DFT results

According to optB86b-vdW, K2Li2ThS4 (C2/m) has a theoretical band gap of 2.63 eV.